First-principles data

Task: estimate the HSE result for Rb$_{3}$Cs$_{3}$Se$_{2}$S$_{4}$ (P-62m, no. 189).
Answer: computed bandgap 2.07 eV